Simulation summary

La1 Na1 S2 (space group R-3m, #166)
functional: r²SCAN+rVV10
avg. Bader charge (Na): 0.87 e
avg. Bader charge (La): 1.91 e
avg. Bader charge (S): -1.39 e